Simulation summary

ωB97M-V//ωB97X-D3(BJ) run on removal of a neutral CO fragment from NbCl5(CO)⁺ in vacuum to leave NbCl5⁺ (remark: not checked against measurements) finished: 0 K dissociation energy = 0.50 eV
ωB97M-V//ωB97X-D3(BJ) run on the gas-phase dissociation WI3⁻ → WI2 + I⁻ (remark: not checked against measurements) finished: 0 K dissociation energy = 2.50 eV